{"compound": "NbO10V3", "space_group": "P-4m2, no. 115", "method": "r²SCAN and r²SCAN+rVV10", "maximum clamped-ion Pockels coefficient [pm/V]": 0.08}
{"compound": "cesium lead carbonate fluoride", "space_group": "P-6m2, no. 187", "method": "r²SCAN", "maximum clamped-ion Pockels coefficient [pm/V]": 2.93}
{"compound": "ordered Ba0.5Sr0.5HfO3", "space_group": "I-42m, no. 121", "method": "r²SCAN", "maximum clamped-ion Pockels coefficient [pm/V]": 0.15}
{"compound": "Cd(BH4)2", "space_group": "P42nm", "method": "r²SCAN", "maximum clamped-ion Pockels coefficient [pm/V]": 1.10}